[vdW-DF-cx] HfZrBi₂Br₂, two-dimensional (2D) nanosheet: work function = 4.40 eV